Simulation summary

formula & space group & theory & remark & ΔE (vs. P63/m phase) [meV atom⁻¹] \\
\hline
willemite-II Si3N4 & I-43d & PBE+D3 & doubtful: it includes the strain energy of another functional's geometry & 88.14 \\